CsAuCdSe2 (Cmme, no. 67) by GGA-PBEsol -> electron effective mass m* 0.29 m0
TaGaF6 (Fm-3m, no. 225) by WC -> electron effective mass m* 3.49 m0
Mg4GeS2O3 (Cm) by LAK -> electron effective mass m* 0.49 m0
Ag2PtF6 (R-3, no. 148) by GGA-PBEsol -> electron effective mass m* 0.56 m0